DFT results

[r2SCAN+rVV10] freestanding (001)-oriented monoclinic HfO2 (P21/c) thin film with a thickness of 6 cation layers, 2×1 cell, bare, doped with 1 Al for Hf and 1 interstitial H per 53 Å² cell, dopants in the outermost cation layer (remark: not checked against measurements): E_sol (from α-Al2O3 and H2O, releasing m-HfO2) = -1.438 eV per Al, doping-induced shift of the dopant-side vacuum level relative to the far-side vacuum level = -0.07 eV